Calculated properties

Calculations on Fe_{Si} in Si with r²SCAN yield a distance from the Fe atom to its nearest neighbour, Si (charge +1) of 2.38 Å and a displacement of the Fe atom from the lattice site (charge +1) of 0.01 Å.